[HSE06] nitrogen on the oxygen site near the interface of a-HfO2 on a-InGaZn4O7, 2.9 Å into the amorphous InGaZn4O7 from interface 2, at a site bonded to 1 Ga + 3 Zn (remark: one site in one model; one charge is only metastable; the glass itself may hold the carrier; includes a wider rearrangement of the stack; not converged with the cell's size; its depth differs with its charge; this method missed its lab check; includes rebonding): vertical level above valence band of amorphous InGaZn4O7 (charge +2 to +3) = 0.19 eV, relaxation energy after the vertical transition (charge +2 to +3) = 2.40 eV, mass-weighted displacement ΔQ between the charge states (+3/+2) = 24.3 amu^½ Å